Simulation summary

compound	space group	system	method	remark	result
SnHgSe2	R3m	neutral selenium-site vacancy (next to 3 Hg), 28-atom cell, from the pure elements	LDA	doubtful: it includes the strain energy of another functional's geometry	defect formation enthalpy ΔH_f 1.1 eV
Bi2Ge3O9	P63/m	ruthenium-on-germanium substitution, 1 in 6	OFR2	doubtful: it includes the strain energy of another functional's geometry	energy of substitution 3.2 eV